| compound | space group | system | method | result |
|---|---|---|---|---|
| Pb3Ge | P-4m2, tetragonal | - | r2SCAN+rVV10 | net magnetic moment 0.00 μB per atom |
| Fe53Rh | R32, rhombohedral | - | r²SCAN | formation energy 0.14 eV per atom |
| RuIn7Ga8Sb16 | I-42m, tetragonal | - | r2SCAN+rVV10 | shear modulus 23 GPa; Young's modulus 60 GPa |
| Ga3AlNb12O36 | Cm | - | r2SCANh | computed band gap 3.92 eV |
| Ag24CuSb7O32 | P1, triclinic | - | r²SCAN | density 7.62 g/cm³; energy above competing phases 26 meV/atom; cohesive energy 3.53 eV/atom |
| TaFeSi2 | Immm, orthorhombic | - | r²SCAN | mean energy of a set of vacancies 1.32 eV |
| β-CoO2H | - | - | r²SCAN | computed band gap 1.67 eV |
| MgCdZn2S4 | I-42m, tetragonal | - | HSE | computed band gap 3.26 eV |
| Y4AgTe | Pnma, orthorhombic | - | r2SCAN+rVV10 | volume 27.4 Å³ per atom |
| BaNi2Cu3 | Cmcm, orthorhombic | - | r²SCAN | volume 16.4 Å³ per atom |
| Hf3Te4 | P63/m | - | r2SCAN+rVV10 | formation energy -0.87 eV per atom |
| La4Pt2Bi | Cmcm | - | r²SCAN | shear modulus 18 GPa; Young's modulus 48 GPa |
| Cs3GeTe3 | C2/c, monoclinic | (100)-oriented surface | r2SCAN+rVV10 | surface energy 0.28 J/m² |
| AgZnInSe3 | Cm, monoclinic | - | r²SCAN | formation energy -0.62 eV per atom |
| Sn5Te7 | C2/m, monoclinic | - | the RPA on formation and cohesion (on r2SCAN's orbitals) | cohesive energy by the RPA 2.87 eV per atom |
| Ti4Ta2C5 | C2/m, monoclinic | interstitial S atom | r²SCAN | binding energy of one added S atom 0.78 eV; volume that one added S atom takes up 11.0 Å³; change of the cell's net moment with one S atom added 0.00 μB |